| Crystal | Space group | Theory | Remark | Result |
|---|---|---|---|---|
| trigonal Li2TiN2 | #164 | PET-MAD-S 1.6+D3(BJ) (machine-learned potential) | - | V/N 8.6 Å³ per atom |
| orthorhombic La4Ni4As2SbP | #44 | r2SCAN | - | ΔE_f -1.14 eV atom⁻¹ |
| HfSeTe | P-3m1 | BEEF-vdW | - | V/N 29.8 Å³ per atom |
| monoclinic ScO2 | #12 | r2SCAN | without LO-TO splitting | maximum zone-center phonon frequency (no LO-TO splitting) 964 1/cm |